{"formula": "Mo", "sg": "Im-3m, cubic", "case": "Si-C pair (Si on Mo's site and interstitial C), 108-site supercell, 1.82 Å apart, sharing no host neighbours, C beside 5 Mo", "xc": "RPBE on rescaled r2SCAN geometries", "remark": "not checked against measurements; the interaction reaches far, so further shells and periodic images may matter", "binding energy (positive if they attract) [eV]": 0.575}
{"formula": "CuAl2", "sg": "I4/mcm, tetragonal", "case": "Si-C pair (Si on Cu's site and interstitial C), θ phase structure, 96-site supercell, 3.22 Å apart, sharing no host neighbours, C beside 4 Al", "xc": "r2SCAN meta-GGA", "remark": "not checked against measurements; the lone Si has another site of nearly the same energy; may not be converged with the k-mesh", "binding energy (positive if they attract) [eV]": 0.009}